Computed values

Within r2SCAN0, epsilon-FeSi is found to have a θ_Debye of 631 K. In the lab, it shows a Debye temperature of 680 K (B20, from elastic constants).